First-principles data

Sc/P co-doped tetragonal Hf$_{0.5}$Zr$_{0.5}$O$_{2}$ (P42/nmc) with 3.12% Sc and 3.12% P on the cation sites, stress-free, one quasi-random Hf15Zr15ScPO64 cell
functional: LDA
remark: not checked against measurements
mean optical permittivity: 5.32

tetragonal (P42/nmc) HfO$_{2}$:Al with Al at a cation-site fraction of 6.25% and compensating V_O at an O-site fraction of 1.56%, clamped to the polar phase's (001) plane at 0% biaxial strain, in its own lowest orientation, one quasi-random Hf30Al2O63 cell
functional: r²SCAN
remark: not checked against measurements; the tetragonal cell is distorted, and is tetragonal only on average
mean optical permittivity: 4.59

ZrO$_{2}$:Si (6.25 cat%) in the monoclinic P21/c phase, clamped to the polar phase's (111) plane at -1% biaxial strain, in its own lowest orientation, one quasi-random Zr30Si2O64 cell
functional: GGA-PBEsol
remark: not checked against measurements; the monoclinic phase is strongly distorted
mean optical permittivity: 5.21

tetragonal (P42/nmc) HfO$_{2}$:Gd with Gd at a cation-site fraction of 6.25% and compensating V_O at an O-site fraction of 1.56%, clamped to the polar phase's (111) plane at +3% biaxial strain, in its own lowest orientation, one quasi-random Hf30Gd2O63 cell
functional: LDA
remark: not checked against measurements; the tetragonal cell is distorted, and is tetragonal only on average
mean optical permittivity: 5.07

polar orthorhombic (Pca21) HfO2 with La on 6.25% of the cation sites and Ta on 6.25% of the cation sites, stress-free, one quasi-random Hf28La2Ta2O64 cell
functional: r2SCAN+rVV10
remark: not checked against measurements
mean optical permittivity: 4.79

monoclinic (P21/c) Hf0.5Zr0.5O2 with Y on 3.12% of the cation sites, Gd on 3.12% of the cation sites and compensating vacancies on 1.56% of the O sites, stress-free, one quasi-random Hf15Zr15YGdO63 cell
functional: LDA
remark: not checked against measurements
mean optical permittivity: 5.05

P42/nmc polymorph of HfO$_{2}$ with an overall cation-site Al occupancy of 12.5%, a compensating O-site vacancy fraction of 3.12% and the dopants ordered to fill contiguous cation planes one at a time, perpendicular to the polar polymorph's c axis, stress-free, Hf28Al4O62 cell
functional: HSE
remark: not checked against measurements; the tetragonal cell is distorted, and is tetragonal only on average
mean optical permittivity: 4.17

polar orthorhombic (Pca21) ZrO$_{2}$, stress-free
functional: r2SCAN+rVV10
remark: not checked against measurements
mean optical permittivity: 5.06

P21/c monoclinic phase of HfO$_{2}$ with Yb dopants at 18.8% of cation sites and charge-neutralizing O vacancies at 4.69% of sites, stress-free, one quasi-random Hf26Yb6O61 cell
functional: LDA
remark: not checked against measurements
mean optical permittivity: 4.77

P21/c monoclinic phase of ZrO$_{2}$ with Sb dopants at 12.5% of cation sites and charge-neutralizing O vacancies at 3.12% of sites, stress-free, one quasi-random Zr28Sb4O62 cell
functional: r²SCAN
remark: not checked against measurements
mean optical permittivity: 5.05

tetragonal (P42/nmc) ZrO2 with Lu on 12.5% of the cation sites and compensating vacancies on 3.12% of the O sites, stress-free, one quasi-random Zr28Lu4O62 cell
functional: HSE
remark: not checked against measurements
mean optical permittivity: 4.60

polar o-Hf$_{0.5}$Zr$_{0.5}$O$_{2}$ with 12.5% of the cations replaced by In and 3.12% of the O sites left vacant as compensation, stress-free, one quasi-random Hf14Zr14In4O62 cell
functional: LDA
remark: not checked against measurements; the polar phase is strongly distorted
mean optical permittivity: 5.24